We ran LAK on r2SCAN geometries on a Zn atom (with a share of the trapped electrons; neighbours O at 1.97, 2.00 and 2.00 Å; nearest metal Zn at 2.35 Å; 4.81 Å from the defect) at interstitial H (charge -1; as a hydroxyl; nearest metals Zn at 2.4 Å, Zn at 2.5 Å, Zn at 2.6 Å, Zn at 2.6 Å and Zn at 2.8 Å) in amorphous GaZnO_x (Ga/Zn = 1/5) (remark: such values missed their lab check; a learned potential made the glass; it may ionize in a larger cell; metals trap two of the electrons, and in HSE06 such forms are almost never as stable as charge +1; includes a lasting rearrangement of the glass) and found that its ⁶⁷Zn quadrupole coupling C_Q (eQV_zz/h) is 5.7 MHz and its asymmetry parameter η of the electric field gradient tensor is 0.52. We ran rev-vdW-DF2//r2SCAN+rVV10 on the reaction O-H* + SiH3(NiPr2) → O-SiH3* + HNiPr2 (first ligand exchange) on hydroxylated wz-ZnO ((101̄0)) with surface densities of 3.0 terminal OH, 3.0 bridging OH and 3.0 H₂O per nm² (surface supercell of 1.34 nm²) (remark: r2SCAN+rVV10 missed its lab check on barriers; a higher saddle may lie on the way; a lower path may exist; the saddle covers only a later part of the step; the saddle may be that of another motion) and found that its activation barrier, largest rise from a minimum to a saddle is 0.27 eV and its transition-state energy relative to the separated reactants is -0.32 eV.